Calculated properties

monoclinic HfO2 in P21/c, Mn on Hf's site, charge -2, spin 5/2, about C1 symmetry, nucleus: O with 3 Hf at 2.08 to 2.20 Å and 1 Mn at 2.34 Å, 2.34 Å from the atom with the most spin by HSE → oxygen-17 hyperfine interaction tensor eigenvalue closest to zero -4.22 MHz, ¹⁷O A-tensor eigenvalue of intermediate magnitude -4.52 MHz, ¹⁷O A-tensor eigenvalue of largest magnitude -7.84 MHz, core correction A_1c to the ¹⁷O Fermi-contact hyperfine coupling 0.57 MHz
alpha-quartz silicon(IV) oxide, defect pair of interstitial hydrogen and interstitial hydrogen (H(i)–H(i)), charge -1, spin 1/2, about C2 symmetry, nucleus: O with 2 Si at 1.58 to 1.73 Å, 2.23 Å from the atom with the most spin, mean of 2 alike by HSE (remark: this charge is never the stable one) → oxygen-17 hyperfine interaction tensor eigenvalue closest to zero 7.59 MHz, ¹⁷O A-tensor eigenvalue of intermediate magnitude -7.86 MHz, ¹⁷O A-tensor eigenvalue of largest magnitude 8.76 MHz, core correction A_1c to the ¹⁷O Fermi-contact hyperfine coupling 3.38 MHz
alpha-Al2O3 in R-3c, Si on Al's site next to a vacancy of O, charge 0, spin 1/2, about C1 symmetry, nucleus: O with 3 Al at 1.81 to 1.90 Å, 2.2 Å from the atom with the most spin by HSE (remark: this charge is never the stable one) → oxygen-17 hyperfine interaction tensor eigenvalue closest to zero -40.3 MHz, ¹⁷O A-tensor eigenvalue of intermediate magnitude -40.5 MHz, ¹⁷O A-tensor eigenvalue of largest magnitude -60.9 MHz, core correction A_1c to the ¹⁷O Fermi-contact hyperfine coupling 4.73 MHz
zinc monoxide (ZnO), carbon-on-oxygen substitution (C(O)), charge 0, spin 1, about C1 symmetry, nucleus: O with 4 Zn at 1.97 to 1.98 Å, 3.19 Å from the atom with the most spin by HSE → oxygen-17 hyperfine interaction tensor eigenvalue closest to zero -5.38 MHz, ¹⁷O A-tensor eigenvalue of intermediate magnitude -5.48 MHz, ¹⁷O A-tensor eigenvalue of largest magnitude -16.5 MHz, core correction A_1c to the ¹⁷O Fermi-contact hyperfine coupling 2.96 MHz